InZnRuZr (F-43m) by r2SCAN-L → DOS near EF (about ±0.2 eV) 0.850 states/eV per atom, avg. Fermi velocity vF 3.102 10⁵ m/s